First-principles data

When Ti3Te2Se [R32] is calculated with r2SCAN, the formation energy per atom is -0.86 eV/atom. We ran HSE06 on RaSSrTe [No. 160] and found that its mean atomic volume is 36.6 Å³/atom. When Hf3PtS4Te4 [P2/m] is calculated with LDA (remark: doubtful: it includes the strain energy of another functional's geometry), the formation energy per atom is -0.94 eV/atom. We ran SevenNet-l3i5 (machine-learned potential) on Ga2NdSb [No. 123] and found that its softest optical mode frequency at q = 0 (negative if unstable) is -30.26 cm^-1. We ran TM on Au2Bi2In [No. 11] (+1.6% biaxial strain in the (100) plane) (remark: doubtful) and found that its near-Fermi-level density of states (DOS, window half-width ≈ 0.2 eV) is 0.382 states/eV per atom. When BaCaPb [No. 62] is calculated with r2SCAN, the mean atomic volume is 38.9 Å³/atom. When CsCl-type AlPd (+0.8% biaxial strain in the (001) plane) is calculated with optB88-vdW (remark: doubtful: the k-mesh, or the interpolation on it, may be too coarse), the mean atomic volume is 14.7 Å³/atom. We ran OFR2 on Hf2VS6 [R-3] (at 2 GPa) and found that its spin polarization near the Fermi level is 92.72 % and its highest spin magnetic moment among all atomic sites is 1.112 Bohr magnetons. We ran r2SCAN on PdTa [No. 166] and found that its aggregate compressional wave velocity VP is 4.466 km s⁻¹, its aggregate shear-wave velocity VS is 2.100 km s⁻¹ and its elastic Debye temperature θD is 277.4 K. When La2Sb2Te3 [No. 166] is calculated with optB88-vdW (remark: doubtful: it includes the strain energy of another functional's geometry), the formation energy per atom is -0.28 eV/atom. We ran HSE06 on BeAg2VSe4 [I-4] and found that its highest spin magnetic moment among all atomic sites is 1.254 Bohr magnetons. When KPbTa2O6 [Fm-3m] (-1% uniaxial strain along [110]) is calculated with r2SCAN, the near-Fermi-level density of states (DOS, window half-width ≈ 0.2 eV) is 0.239 states/eV per atom, the strain energy is 0.982 meV per atom and the σ (uniaxial, tension positive) is -2.216 GPa. We ran PET-OMat-S (machine-learned potential) on AuIn2Ti3 [No. 123] (+1.5% biaxial strain in the (001) plane) and found that its strain energy is 3.440 meV per atom and its average of the two in-plane principal stresses (tension taken as positive) is 1.795 GPa. When InS [No. 221] is calculated with HSE06 (remark: doubtful: it includes the strain energy of another functional's geometry), the formation energy per atom is -0.12 eV/atom. Measurements on InS (Pnnm) find a formation enthalpy of -138.1 kJ/mol (298.15 K). We ran r2SCAN on K2O4Te [No. 139] (on the lattice of Rb2TeO4) and found that its B0 is 26 GPa. When KAsH4 [C2] is calculated with PBEsol, the calculated bandgap energy is 1.80 eV. When AgAlPtSc [No. 216] (on the lattice of ScPtCuAl) is calculated with HSE06, the c44 is 72.05 GPa, the Poisson's ratio (Voigt–Reuss–Hill average) is 0.382, the aggregate compressional wave velocity VP is 5.033 km s⁻¹, the aggregate shear-wave velocity VS is 2.203 km s⁻¹ and the elastic Debye temperature θD is 297.0 K. When La2N3OTa [No. 71] is calculated with RPA@r²SCAN, the formation energy per atom is -1.86 eV/atom. We ran HSE06 on Ca2Pd6Ga [C2/m] (+1% uniaxial strain along [100]) and found that its mean atomic volume is 18.3 Å³/atom. We ran HSE06 on CuMoO4 [No. 63] (+2.4% uniaxial strain along [100], other dimensions held) and found that its magnetic moment per atom is 0.17 μ_B/atom. When Cl4CsIn2Tl [No. 10] is calculated with HSE06, the calculated Eg (direct) is 2.983 eV. When AlCuMg2S4 [No. 121] is calculated with PBE0, the mean atomic volume is 20.6 Å³/atom. We ran rSCAN on BiO6Sc3 [No. 148] and found that its calculated bandgap energy is 3.28 eV. We ran MACE-MPA-0 (machine-learned potential) on Ag2ZnSnOTe3 [Cm] and found that its softest optical mode frequency at q = 0 (negative if unstable) is 43.42 cm^-1.